r2SCAN meta-GGA gives a defect pair of Ge at the Ga position and Sc at the Ga position in wurtzite gallium nitride (space group P6$_3$mc, no. 186) a relative energy of the most stable configuration found at 4.5 Å separation (q = +1, closest pair set to zero) of 0.02 eV.